DFT results

MgSn in No. 123, wavelength: 532, thickness: 10; PBEsol, for the best-conducting or the mean polarisation; ħω_p of the lowest plasmon (most conductive polarisation or polarisation average): 12.52 eV
Pd2GeAs in P-6m2; r2SCAN; crystallographic density Dx: 8.76 g/cm3; E_coh per atom: 4.06 eV/atom; total density of states (TDOS) at EF: 0.344 per eV per atom
Mo₂TcAl₂Si₄ in No. 21; r2SCAN; frequency of the lowest-lying optical mode: 164 cm⁻¹; frequency of the highest optical mode at q = 0 neglecting LO–TO splitting: 449 cm⁻¹; rms vibrational wavenumber: 297 cm⁻¹
ZnGaSiN₃ in No. 9; HSE06; volume: 10.7 Å³/atom
Rb₂Cd₃SnAs₄ in No. 8; r2SCAN+rVV10; net magnetic moment μ: 0.00 Bohr magnetons per atom
Ag₂BrCl in No. 123; r2SCAN (remark: without LO-TO splitting); highest Γ-point phonon frequency: 157 cm⁻¹
Sc₂RuAg₃ in No. 123; r2SCAN; intrinsic resistivity at 300 K: 10.8 μΩ-cm
CsRh₂Si₂ in No. 139; r2SCAN+rVV10, for the best-conducting or the mean polarisation; ħω_p of the lowest plasmon (most conductive polarisation or polarisation average): 19.58 eV
HfNb₄MoSn₂ in No. 115; linear response in PBEsol; λ: 1.85
Hf₂Pb in No. 139; PBEsol, from the Fermi surface; average Drude plasma frequency: 4.67 eV
GaSb(PO₄)₂ in No. 5; G0W0 with spin-orbit coupling; theoretical band-gap energy: 7.03 eV
Lu₂AgCuTe₄ in No. 8; HSE06; theoretical band-gap energy: 1.31 eV